crystal & system & method & remark & result \\
\hline
a-Si$_{3}$N$_{4}$ with 4.3 NH$_{2}$/nm² and 4.3 NH/nm² & MoO2Cl2 adsorbed on a full inhibitor layer of CF3C2H4SH (bound by CF3C2H4SH + NH2* → C3H4SF3* + NH3; 3.4 per nm²), A = 1.16 nm², P = 10 Pa & transition-state theory on ωB97M-V//r²SCAN+rVV10 & not checked against measurements; one patch of a glass that a learned potential made; the slab has a lower form; with estimated vibrations & log10(equilibrium coverage) of the molecularly adsorbed species at 400 °C, as a fraction of sites and with reactions neglected -9.1 \\
bare (110) face of tungsten & MoCl5 adsorbed on a full inhibitor layer of dichlorodimethylsilane (bound by SiMe2Cl2 → SiC2H6* + 2 Cl*; 2.0 per nm²), A = 1.48 nm², P = 10 Pa & transition-state theory on optB88-vdW//r²SCAN+rVV10 & not checked against measurements; the inhibitors move aside, over an unknown barrier; with estimated vibrations & log10(equilibrium coverage) of the molecularly adsorbed species at 400 °C, as a fraction of sites and with reactions neglected 0.0 \\
a-HfO$_{2}$ with a surface OH coverage of 6.7 per nm² & MoCl5 adsorbed on a full inhibitor layer of ethanol (bound by EtOH + OH* → C2H5O* + H2O; 5.9 per nm²), less one molecule per cell,, A = 1.19 nm², P = 10 Pa & transition-state theory on r²SCAN+rVV10 & not checked against measurements; its electronic state is in doubt; one patch of a glass that a learned potential made; the adsorbed precursor has a lower state, perhaps behind a barrier; with estimated vibrations & log10(equilibrium coverage) of the molecularly adsorbed species at 400 °C, as a fraction of sites and with reactions neglected -8.3 \\
a-SiO$_{2}$ with a surface OH coverage of 4.1 per nm² & tricarbonyl(trimethylenemethane)ruthenium adsorbed on a full inhibitor layer of tris(dimethylamino)(methyl)silane (bound by SiMe(NMe2)3 + H* → SiC5H15N2* + C2H7N; 1.4 per nm²), A = 1.45 nm², P = 10 Pa & transition-state theory on rev-vdW-DF2//r²SCAN+rVV10 & not checked against measurements; one patch of a glass that a learned potential made; the slab has a lower form; with estimated vibrations & log10(equilibrium coverage) of the molecularly adsorbed species at 250 °C, as a fraction of sites and with reactions neglected -8.8 \\
bare (100) face of TiN & MoO2Cl2 adsorbed on a full inhibitor layer of butyltrihydroxysilane (bound by Si(nBu)(OH)3 → SiC4H11O3* + ½ H2; 5.6 per nm²), less one molecule per cell,, A = 1.78 nm², P = 10 Pa & transition-state theory on r²SCAN+rVV10 & not checked against measurements; it binds more strongly between the inhibitors; with estimated vibrations & log10(equilibrium coverage) of the molecularly adsorbed species at 400 °C, as a fraction of sites and with reactions neglected -6.6 \\
a-Al$_{2}$O$_{3}$ with a surface OH coverage of 7.2 per nm² & H2 adsorbed on a full inhibitor layer of ethanethiol (bound by EtSH + OH* → C2H5S* + H2O; 4.5 per nm²), A = 1.11 nm², P = 10 Pa & transition-state theory on optB88-vdW//r²SCAN+rVV10 & r2SCAN+rVV10 missed its lab check on layers' densities and losses; one patch of a glass that a learned potential made; the slab has a lower form & log10(equilibrium coverage) of the molecularly adsorbed species at 250 °C, as a fraction of sites and with reactions neglected -7.7 \\
bare Mo(110) & TiCl4 adsorbed, 1.12 nm² cell, gas at 10 Pa & transition-state theory on optB88-vdW//r²SCAN+rVV10 & not checked against measurements; the adsorbed molecule has a nearly broken bond & log10(equilibrium coverage) of the molecularly adsorbed species at 250 °C, as a fraction of sites and with reactions neglected 0.0 \\
amorphous Ta2O5 with 4.7 OH per nm² & acetic acid adsorbed, 1.27 nm² cell, gas at 10 Pa & transition-state theory on rev-vdW-DF2//r²SCAN+rVV10 & not checked against measurements; one patch of a glass that a learned potential made; the slab has a lower form & log10(equilibrium coverage) of the molecularly adsorbed species at 250 °C, as a fraction of sites and with reactions neglected -0.6 \\
bare (0001) face of ruthenium & bis(ethylcyclopentadienyl)ruthenium adsorbed on a full inhibitor layer of butylamine (bound by BuNH2 → C4H10N* + ½ H2; 2.5 per nm²), less one molecule per cell,, A = 1.57 nm², P = 10 Pa & transition-state theory on optB88-vdW//r²SCAN+rVV10 & not checked against measurements; with estimated vibrations & log10(equilibrium coverage) of the molecularly adsorbed species at 250 °C, as a fraction of sites and with reactions neglected -0.4 \\
(0001)-oriented hexagonal La$_{2}$O$_{3}$ with a hydroxyl-terminated surface carrying 10.0 OH sites per nm² & aniline adsorbed, A = 1.20 nm², P = 10 Pa & transition-state theory on HSE06-D3(BJ)//r²SCAN+rVV10 & not checked against measurements; includes a rearrangement of the surface; the slab has a lower form; the surface has many forms, and lower ones may exist & log10(equilibrium coverage) of the molecularly adsorbed species at 250 °C, as a fraction of sites and with reactions neglected -1.9 \\
hydroxylated m-ZrO$_{2}$($\bar{1}$11) with 4.5 bridging OH/nm² & tetrakis(dimethylamido)hafnium adsorbed on a full inhibitor layer of butanal (bound by butanal + H* → C4H9O*; 3.0 per nm²), A = 1.33 nm², P = 10 Pa & transition-state theory on ωB97M-V//r²SCAN+rVV10 & not checked against measurements; with estimated vibrations & log10(equilibrium coverage) of the molecularly adsorbed species at 250 °C, as a fraction of sites and with reactions neglected -7.3 \\
AlN(0001), with NH2 on three in four of the top Al atoms and NH3 on the rest & bis(2,4-dimethylpentadienyl)ruthenium adsorbed, 1.00 nm² cell, gas at 10 Pa & transition-state theory on optB88-vdW//r²SCAN+rVV10 & not checked against measurements; the polar slab has an unscreened field & log10(equilibrium coverage) of the molecularly adsorbed species at 250 °C, as a fraction of sites and with reactions neglected -5.9 \\
bare (111) face of copper & tetrakis(dimethylamido)hafnium adsorbed on a full inhibitor layer of (dimethylamino)dimethyl(octyl)silane (bound by SiMe2(nOct)(NMe2) → SiC12H28N* + ½ H2; 1.3 per nm²), less one molecule per cell,, A = 1.48 nm², P = 10 Pa & transition-state theory on optB88-vdW//r²SCAN+rVV10 & not checked against measurements; with estimated vibrations & log10(equilibrium coverage) of the molecularly adsorbed species at 250 °C, as a fraction of sites and with reactions neglected -3.7 \\